DFT results

Task: estimate the r2SCAN meta-GGA result for diffusion of interstitial fluorine in RuO₂ [P4₂/mnm] (highest saddle point for 3D diffusion, F coordinated by 3 Ru and 4 O, host O displaced from lattice sites) (remark: run without spin, though r2SCAN would give the crystal moments).
Answer: closest F-Ru contact 2.01 angstrom, closest F-O contact 2.24 angstrom and d(F–V_O) with the vacancy at the nearest ideal O site 0.38 angstrom